MgPd5Al4 [#123], biaxial ε_∥ = -3%, (100) plane by OFR2 (remark: doubtful) → energy relative to the unstrained cell 10.74 meV/atom
Ti2CuAl3 [P63/mmc], +1.2% shear strain between [11-20] and [0001] by EAM (force field) (remark: doubtful: it relaxed to a cell whose proportions differ from the given one's by over 8%) → energy relative to the unstrained cell 0.139 meV/atom, shear stress 0.234 GPa